Computed values

With MACE-MPA-0 (machine-learned potential), we obtain for cubic Ti-V-Mo-Cu compound TiVMoCu [F-43m] a volume of 14.2 Å³/atom.